Calculated properties

| formula | space group | case | experiment | functional | computed bandgap energy [eV] |
|---|---|---|---|---|---|
| CsZn4As3 | P4/mmm | - | - | MS1 | 0.0 |
| PbZnSe2 | P4/mmm | - | - | M06-SX | 0.0 |
| Ga2Al2PSb3 | P1 | ordered P1 structure with 42% unlike-atom pairs | - | hybrid DFT (HSE06) | 1.1 |
| graphite (carbon) | P63/mmc | uniaxially strained by +1.5% along [1-100], zero transverse strain | unstrained C (graphite, P63/mmc): band gap = 0.0 eV (0 K) | HISS | 0.0 |
| ordered Cs0.5K2.5Sb | P3m1 | - | - | revPBE0 | 1.5 |
| Ti2IrPtCu2Al2 | P-4m2 | - | - | DFT (LDA) | 0.0 |
| Ag2ZnGa2S5 | Cm | biaxial ε∥ = -0.5%, (001) plane | - | hybrid DFT (HSE06) | 1.7 |
| BaCa3S4 | P4/mmm | on the lattice of BaSr3S4 | - | hybrid DFT (HSE06) | 3.4 |